DFT results

amorphous oxide of In and Zn in the atomic ratio 2:1, O atom (bonded to 3 In; 3.84 Å from the defect) at interstitial H (charge -1; as H on metal; nearest metals Zn at 1.7 Å, In at 1.9 Å, In at 2.7 Å, In at 3.1 Å and In at 3.2 Å) by HSE06 on r2SCAN geometries (remark: such values missed their lab check; a learned potential made the glass; usually not the lowest form at this charge) → ¹⁷O quadrupolar coupling constant C_Q 5.37 MHz